DFT results

Compound	Space group	System	Functional	Remark	Calculated VBM–CBM gap [eV]	observed
AlIn₃P₂As₂	Amm2, orthorhombic	-	mTASK	-	1.83	-
Sc₂CdSe₄	P4̄2m, tetragonal	with the lattice vectors of CdGa₂Se₄	DD-r²SCANH	-	2.87	-
Al₆Ga₂Ni	P6̄2m, hexagonal	-	DFT-PBEsol	-	0.00	-
strontium trisulfide (SrS₃)	Aea2, orthorhombic	-	DD-RSH-CAM	-	2.76	-
dehydroxylated pyrophyllite (Al₂Si₄O₁₁)	-	under biaxial strain of +1.5% in the (001) plane	rVV10	-	3.81	-
Zr₂HfC₃	P3m1, trigonal	under biaxial strain of -1.6% in the (0001) plane	DFT-HSE06	-	0.86	-
strontium peroxide (SrO₂)	Cmcm, orthorhombic	-	B3LYP	-	4.69	-
Ga₂SbB₂P₅	Cm, monoclinic	with the lattice vectors of Ga₂AlB₂P₅	SOGGA11	-	0.00	-
hexagonal cesium vanadium trichloride	-	-	PBEsol+DMFT	not the ground state	3.33	-
SnHf₃O₈	P2, monoclinic	-	DFT-HSE06	-	5.51	-
Ti2Ag	I4/mmm	-1.5% uniaxial strain along [001]	DFT-PBEsol	-	0.00	-
scandium(III) selenide (Sc₂Se₃)	Pnma, orthorhombic	-	HISS	-	0.86	Sc2Se3 (Fddd): band gap = 2.13 eV